Calculated properties

BaI6SrTl2 [R3, No. 146], under uniaxial strain of +4.5% in the [0001] direction / PBE0 / onset of strong absorption (10 per μm): 5.140 eV / reflectance at 589 nm: 9.971 % / refractive index at 589 nm: 1.923 / extinction coefficient at 589 nm: 0.000 / refractive index at 193 nm: 2.274 / extinction coefficient at 193 nm: 1.458
NaLi3O4 [P1], P1 order / RPA@r2SCAN (remark: doubtful: it includes the strain energy of another functional's geometry) / energy relative to the Cm order: -25.24 meV/atom